Experiment gives Zn0.5Mg0.5Ga2O4 (alloy, spinel, Fd-3m) an optical gap of 4.75 eV (single crystal, pseudo-direct, optical absorption). At the mBJ level, Ga₄MgO₈Zn [No. 38] shows a calculated minimum vertical band gap of 4.282 eV.
At the DFT-LDA level, C4H12I4N2 [P-1] (at 9 GPa) shows a calculated minimum vertical band gap of 1.548 eV.
At the HSE06 hybrid DFT level, CaIn₂Te₄ [No. 97] shows a calculated minimum vertical band gap of 1.695 eV and a m_h* (harmonic average over directions) of 0.274 m_e.
According to rVV10, SSe₇TiZr₃ [No. 156] ((0001) biaxial strain, ε = +2.4%) (remark: doubtful: the gap is so narrow that the bands may be crossed or inverted) has a calculated minimum vertical band gap of 0.084 eV.
According to DFT (PBEsol), CaK₂Se₂ [No. 164] has a calculated minimum vertical band gap of 2.199 eV.
According to HSE12, Ca4Bi2O [I4/mmm] (+1.5% uniaxial strain along [100], other dimensions held) has a calculated minimum vertical band gap of 1.995 eV.
At the HSE06 hybrid DFT level, O₁₁Sb₂SrTa₂ [No. 8] shows a calculated minimum vertical band gap of 3.831 eV.
When unstrained MgTe (β, wurtzite, P63mc) is measured, the band gap is 3.49 eV (direct). According to HSE06 hybrid DFT, wurtzite MgTe [P63mc] (-3% uniaxial strain along [11-20]) has a calculated minimum vertical band gap of 3.205 eV, a m_h* (harmonic average over directions) of 0.513 m_e, a total energy per atom referenced to zero strain of 3.704 meV/atom and an applied uniaxial stress (σ > 0 for tension) of -1.178 GPa.
At the HSE06 hybrid DFT level, Ca₂HfS₄ [No. 55] (fixed Sr₂HfS₄ cell) shows a calculated minimum vertical band gap of 2.612 eV.
At the DFT-LDA level, palmierite-type Ba₃Nb₂O₈ shows a calculated minimum vertical band gap of 4.517 eV.
At the LAK level, GeO₄Ti [No. 119] (fixed TiVO₄ cell) shows a calculated minimum vertical band gap of 3.214 eV.
At the HSE12s level, In4SnSe8 [R3m] shows a calculated minimum vertical band gap of 0.580 eV.
At the TASK level, ordered ZnSe₀.₂Te₀.₈ [No. 8] shows a calculated minimum vertical band gap of 2.461 eV.
According to DD-PBE0, AgAlGeO₄ [No. 82] ((001) biaxial strain, ε = -1.2%) has a calculated minimum vertical band gap of 3.342 eV.
At the HSE06+D3(BJ) level, C₆Cl₄S₄ [No. 14] (uniaxially strained by -1.2% along [001]) shows a calculated minimum vertical band gap of 2.032 eV, a m_h* (harmonic average over directions) of 2.674 m_e, a total energy per atom referenced to zero strain of -0.010 meV/atom and an applied uniaxial stress (σ > 0 for tension) of -0.039 GPa.
According to r²SCAN50, KLa₂NbO₆ [No. 12] has a calculated minimum vertical band gap of 8.342 eV.